Sb3As (R-3m), +3% biaxial strain in the (0001) plane, other dimensions held / PET-OMAD-S (machine-learned potential) / energy relative to the unstrained cell: 16.65 meV/atom / mean in-plane stress, positive in tension: 3.016 GPa
ordered HfSSe0.5Te0.5 (P3m1, No. 156) / PBE+D3(BJ) / density of states within about 0.2 eV of the Fermi level: 0.233 states/eV per atom